When the transition state of the gas-phase reaction Mo(N(CH3)2)4 + Si(OH)(NH2)3 → Mo(OSi(NH2)3)(N(CH3)2)3 + HN(CH3)2 (singlet path; second reactant: a molecular model of a silanol on nitride; surface modeled: silicon nitride) is calculated with ωB97X-D3(BJ), the r(H–N) for the bond being formed is 1.31 Å and the Mayer bond order (MBO) of the H–N bond being formed is 0.38.